* LiMo2Se6V in P6_3/mcm: r2SCAN bulk modulus B_0 45 GPa
* LaAcTc2O10 in P-4m2: r2SCAN bulk modulus B_0 18 GPa
* Ga3INa4O12Ti3 in P-43n: r2SCAN bulk modulus B_0 45 GPa
* B2MnTa2 in P4/mbm: r2SCAN bulk modulus B_0 257 GPa
* Sr7Mn4O15 in P21/c: r2SCAN+U bulk modulus B_0 117 GPa
* Hf3N4Sc in R-3m: LDA bulk modulus B_0 281 GPa
* Ir3O8Pd in Cmmm: r2SCAN bulk modulus B_0 262 GPa
* AlGaMgO4 in P4_122: r2SCAN bulk modulus B_0 193 GPa
* Ba4CaNb2O12Sn in R-3m: r2SCAN bulk modulus B_0 136 GPa
* AgCd2Cu2O12V3 in I4_1/a: r2SCAN bulk modulus B_0 96 GPa
* K2Hg2Sb2Te5Se in Pmn21: r2SCAN bulk modulus B_0 13 GPa
* B2NZr2 in P-6m2: r2SCAN bulk modulus B_0 242 GPa
* Be6Co in R-3: LDA bulk modulus B_0 153 GPa
* Bi2CaTe4 in R-3m: r2SCAN+rVV10 bulk modulus B_0 31 GPa
* Ag2CsI4Tl in P4/mcc: r2SCAN+rVV10 bulk modulus B_0 21 GPa
* B4O8Si in Pba2: r2SCAN bulk modulus B_0 195 GPa